Computed values

* W-decorated (11-23)[1-100] symmetric tilt grain boundary in hcp Ru, substituted for Ru, areal solute concentration 1.21 atoms/nm²: r²SCAN minimum W-Ru internuclear distance 2.65 angstrom, Bader charge qB of the W impurity 0.86 e, expansion normal to the boundary relative to the clean boundary 0.01 angstrom